Calculated properties

Calculations on the reaction Si-CH3 + HCl → Si-Cl + CH4 of one molecule with one Si-CH3 bond in hydrogenated amorphous silicon carbonitride (a-SiCN:H, 39 at.% H, Si36N22C28H54 cell) (product geometry, one site chosen for a low TS energy (before reaction: bond length 1.87 Å, Si under attack bound to 1 N and 3 C, departing C bound to 3 H and 1 Si at 111°, 111° and 112° from the bond)) with r2SCAN+rVV10 (remark: the glass is a bond-switching model) yield a Bader charge of the attacked Si of 2.89 e and a Bader charge of the molecule's Cl of -0.78 e.